Simulation summary

| crystal | system | functional | remark | result |
|---|---|---|---|---|
| slab model of the tetragonal Hf0.5Zr0.5O2 (101) surface (P42/nmc, free-standing, 5 cation layers) | indexed on a 3.6 × 3.6 × 5.2 Å cell, Hf and Zr in alternate planes, with 4 × (O added as a peroxide) on each face per 45 Å² cell | one-shot HSE06 on r²SCAN+rVV10 orbitals and geometries | not checked against measurements; it may have no barrier to the lower form; only metastable; the k-mesh can miss a band edge | electron affinity (face with the higher vacuum level) 3.57 eV |
| polar o-phase (Pca21) HfO2 (111) film with 10 layers of metal ions and vacuum on both sides | polar axis c, with 4 H2O taken up on each face and 1 × (H⁺ taken off on the positive face and H⁺ added on the negative face) per 45 Å² cell | one-shot HSE06 on r²SCAN+rVV10 orbitals and geometries | not checked against measurements; the lowest empty level may be a vacuum state; some molecules are loosely bound and turn easily; sensitive to the arrangement of H; the k-mesh can miss a band edge | electron affinity (polarization's positive face) 1.87 eV; electron affinity (polarization's negative face) 0.54 eV; calculated band gap (counting any surface states) 5.07 eV |
| polar o-phase (Pca21) ZrO2 (101) film with 8 layers of metal ions and vacuum on both sides | polar axis c, with 1 × (3 O replaced by 2 N) on each face per 37 Å² cell, faces named by its polarization as cut | HSE06 on r²SCAN+rVV10 geometries | not checked against measurements; the film left that phase as it relaxed, and what it became depends on the search; the k-mesh can miss a band edge | electron affinity (polarization's positive face) 1.12 eV; electron affinity (polarization's negative face) 1.11 eV; calculated band gap (counting any surface states) 4.70 eV |
| unsupported w-GaN(11-20) film (P6_3mc, 10 cation layers) | with 3 H2O taken up on each face per 29 Å² cell | r²SCAN+rVV10 | not checked against measurements; sensitive to the arrangement of H; the k-mesh can miss a band edge | electron affinity (from the bulk band edge, mean of both faces) 3.41 eV |
| free-standing rock-salt (Fm-3m) MgO(100) slab with 8 cation layers | 2×2 cell, with 4 HF taken up on each face per 35 Å² cell | r²SCAN+rVV10 | not checked against measurements; sensitive to the arrangement of H; the k-mesh can miss a band edge | electron affinity (from the bulk band edge, mean of both faces) -0.27 eV |
| 4-cation-layer (0001) free-standing slab of La2O3 in the hexagonal P-3m1 phase | indexed on a 3.9 × 3.9 × 6.1 Å cell, 2×2 cell, with 3 NH3 taken up on each face per 53 Å² cell | r²SCAN+rVV10 | not checked against measurements; sensitive to the arrangement of H; the k-mesh can miss a band edge | electron affinity (from the bulk band edge, mean of both faces) -0.39 eV |